DFT results

Mg incorporated on the Hf sublattice (Mg_Hf) in CdI2-type hafnium disulfide was studied in DD-RSH-CAM, where its transition level ε(0/2-) measured from the VBM equals 0.64 eV and its transition level ε(0/2-) measured down from the CBM equals 1.41 eV.
Pd incorporated on the Y sublattice (Pd_Y) in bixbyite yttrium oxide (on the 8a site with 6 O neighbours at a mean 2.28 Å) was studied in r2SCAN with HSE06 band edges (remark: less sure for a partly filled d or f shell; the host's gap may be too narrow), where its transition level ε(+/0) measured from the VBM equals 2.40 eV, its transition level ε(+/0) measured down from the CBM equals 3.25 eV, its transition level ε(0/-) measured from the VBM equals 2.69 eV and its transition level ε(0/-) measured down from the CBM equals 2.96 eV.
Within r2SCAN with HSE06 band edges, Ga on Pb's site in Pb2ZrTiO6 [R3m] (on the 3a site with 9 O neighbours at a mean 2.77 Å) (remark: the host's gap is unsure; this method missed its lab check) is found to have a transition level ε(+/-) measured from the VBM of 2.29 eV and a transition level ε(+/-) measured down from the CBM of 1.59 eV.
C on O's site in tetragonal BaTiO3 [P4mm] (on the 2c site with 2 Ti neighbours at a mean 1.99 Å) was studied in G0W0 from r2SCAN + r2SCAN relaxation energies (remark: the perfect host is probably unstable at 0 K; a charge may not be stable; the host's gap is unsure; not converged with the cell's size; not checked against measurements), where its transition level ε(-/2-) measured from the VBM equals 2.31 eV.
Within r2SCAN+rVV10, W-substitutional La in freestanding ML 2H-WSe2 (remark: such values missed their lab check) is found to have a transition level ε(+/0) measured from the VBM of -0.21 eV, a transition level ε(+/0) measured down from the CBM of 1.91 eV, a Fermi-level position of the +1/0 charge-state transition, with the vacuum level as zero of -5.55 eV, a transition level ε(0/-) measured from the VBM of 0.81 eV, a transition level ε(0/-) measured down from the CBM of 0.90 eV and a Fermi-level position of the 0/-1 charge-state transition, with the vacuum level as zero of -4.54 eV.
Within r2SCAN+rVV10, substrate-free 1L 1T-SnS2 containing an intralayer Fe interstitial (remark: the same atoms are lower as another defect; such values missed their lab check) is found to have a transition level ε(+/0) measured from the VBM of 1.29 eV, a transition level ε(+/0) measured down from the CBM of 0.66 eV and a Fermi-level position of the +1/0 charge-state transition, with the vacuum level as zero of -5.82 eV.
Within r2SCAN with HSE06 band edges + a polaron self-interaction correction, La incorporated on the Zr sublattice (La_Zr) in zirconia [Pca2_1] (remark: less sure for a partly filled d or f shell; a charge may not be stable; the host's gap may be too narrow; this method missed its lab check) is found to have a transition level ε(+/0) measured from the VBM of 0.86 eV, a transition level ε(+/0) measured down from the CBM of 4.64 eV, a transition level ε(0/-) measured from the VBM of 0.88 eV and a transition level ε(0/-) measured down from the CBM of 4.62 eV.
The H-C pair (H_i–C_i) in silicon (net spin 1 μB at charge 0 and 0 μB at charge -1) was studied in HSE06, where its transition level ε(0/-) measured from the VBM equals 1.07 eV and its transition level ε(0/-) measured down from the CBM equals 0.07 eV.
Within rev-vdW-DF2, an adatom of I on free-standing monolayer 2H-WS2 (remark: such values missed their lab check) is found to have a transition level ε(+/0) measured from the VBM of -0.14 eV, a transition level ε(+/0) measured down from the CBM of 2.01 eV, a Fermi-level position of the +1/0 charge-state transition, with the vacuum level as zero of -6.07 eV, a transition level ε(0/-) measured from the VBM of 1.21 eV, a transition level ε(0/-) measured down from the CBM of 0.66 eV and a Fermi-level position of the 0/-1 charge-state transition, with the vacuum level as zero of -4.72 eV.
Ag incorporated on the Si sublattice (Ag_Si) in quartz (silica) [P3_221] was studied in HSE06 (remark: less sure for a partly filled d or f shell; the host's gap may be too narrow), where its transition level ε(2+/0) measured from the VBM equals 1.54 eV, its transition level ε(2+/0) measured down from the CBM equals 6.29 eV, its transition level ε(0/-) measured from the VBM equals 2.41 eV, its transition level ε(0/-) measured down from the CBM equals 5.41 eV, its transition level ε(-/2-) measured from the VBM equals 4.37 eV and its transition level ε(-/2-) measured down from the CBM equals 3.46 eV.
Al incorporated on the Hf sublattice (Al_Hf) in hafnium silicate [I4_1/amd] was studied in DD-RSH-CAM (remark: this method missed its lab check), where its transition level ε(+/-) measured from the VBM equals 2.13 eV and its transition level ε(+/-) measured down from the CBM equals 6.73 eV.
Within DD-PBE0 on r2SCAN geometries, interstitial Co in amorphous SiOCN containing 11% H (mean over cells' lowest sites) (remark: not checked against measurements; the glass is a bond-switching model; this method may prefer other sites) is found to have a transition level ε(2+/+) measured from the VBM of 2.96 eV.